We ran LAK on Sr2Au6Ga3 [R-3c] (r2SCAN structure) and found that its average carrier speed at the Fermi level is 6.34 ×10⁵ m/s.

We ran hybrid DFT (HSE06) on an In atom (bonded to 2 O at 2.12 to 2.14 Å and 2 P at 2.54 to 2.57 Å; 0.6 Å into the InP from the interface) in a stack of HfO2 on the In-terminated (001) face of InP (remark: one small model of the interface) and found that its ground-state IAO charge of In is 0.80 e.

We ran DFT (r2SCAN) on a Zn atom (bonded to 4 O; 3.54 Å from the defect) at an O vacancy holding two H (charge +2; as one H on metal and a hydroxyl; the missing O was bonded to 4 In; nearest metals In at 2.3 Å, In at 2.3 Å, In at 2.3 Å, In at 2.6 Å and Ga at 3.6 Å) in reduced-density amorphous InGaZnO4 (ρ = 5.53 g cm⁻³) (remark: such values missed their lab check; a learned potential made the glass) and found that its ⁶⁷Zn NQCC (C_Q) is 25.6 MHz and its quadrupolar asymmetry parameter η_Q is 0.14.

We ran r²SCAN on r²SCAN+rVV10 geometries on a C atom (bonded to 3 H and N; one of 8 alike) of intact adsorbed Zr(NMe2)4 on clean NiAl(110) (coverage 1.08 per nm²) and found that its ground-state partial charge on C from Bader analysis is 0.32 e, its Bader charge on core-ionised C, counting the hole's positive charge is -0.81 e, its Bader electron gain ΔN of the adsorbate in response to core ionization (overestimates the transferred charge) is 0.48 and its range (max − min) of C 1s shifts over like atoms in the initial-state approximation is 0.50 eV.

We ran PBE0-D3(BJ) on the gas-phase reaction GeFCl3 → GeFCl2 + Cl and found that its reaction enthalpy for bond cleavage at 298 K is 370.6 kJ mol⁻¹ and its reaction entropy change at 298 K, 1 bar is 150 J/(mol K).

When a surface Al atom (bonded to 6 Ru and 3 Al, and to Ti of the adsorbate; level with the adsorbate-free surface's top heavy atom) beside intact adsorbed Ti(NMe2)4 on clean RuAl(110) (coverage 1.00 per nm²) is calculated with PBEsol ΔSCF on r²SCAN+rVV10 geometries (remark: its lab check passed, but had no case like this), the Al 2p3/2 BE shift from the substrate signal is 0.34 eV.

We ran ωB97M-V//ωB97X-D3(BJ) on gaseous Mo(OSiH2OSiH2OSiH2Cl)Cl4 and found that its ground-state spin multiplicity is 2.

We ran PBE0-D3(BJ)//ωB97X-D3(BJ) on the gas-phase dissociative electron attachment e⁻ + Ti(OMe)4(OH2) → Ti(OMe)4⁻ + H2O (remark: not checked against measurements) and found that its thermochemical threshold at 0 K is -0.03 eV.

When the reaction SiH2(g) + Cl* → SiH2Cl* (insertion in a surface bond) at a surface Ge atom next to Ge on Cl-covered Si(001)-2×1 (2.36 nm² cell) is calculated with rev-vdW-DF2//r²SCAN+rVV10 (remark: not checked against measurements; a lower path may exist; a structure isn't fully relaxed), the E_TS relative to separated reactants is -1.75 eV.

We ran HSE06+D3(BJ)//r²SCAN+rVV10 on a 6-atom Ti cluster on Si(111), with one CH3 on each top Si atom (lowest form found, unreacted with the surface) (remark: the same calculation in r2SCAN+rVV10 missed its lab check; may include a change of the surface itself; rests on an intact structure that is metastable against reacting with the surface; the program warned about an electronic state) and found that its mean adsorption energy per atom relative to free atoms (positive = exothermic) is 2.10 eV and its E_frag (4 + 2 atoms, fragments adsorbed) is 2.98 eV.

We ran transition-state theory on optB88-vdW//r²SCAN+rVV10 on WF6 adsorbed on a full inhibitor layer of butanethiol (bound by BuSH → C4H9S* + ½ H2; 5.6 per nm²) on bare TiN(100) (1.78 nm² cell, gas at 10 Pa) (remark: not checked against measurements; its electronic state is in doubt; the reference layer relaxed to a lower form; with estimated vibrations) and found that its log10(equilibrium coverage) of the molecularly adsorbed species at 400 °C, as a fraction of sites and with reactions neglected is -8.3.

When the O_i defect in Co [P63/mmc, no. 194] (ferromagnetic, under 1 bar of O2, if no compound forms) is calculated with RPBE (remark: this method missed its lab check on heats of solution), the log₁₀ c_eq (dissolved O atoms per host atom, T = 100 °C) is -8.6, the log₁₀ c_eq (dissolved O atoms per host atom, T = 400 °C) is -6.9 and the log₁₀ c_eq (dissolved O atoms per host atom, T = 800 °C) is -6.0.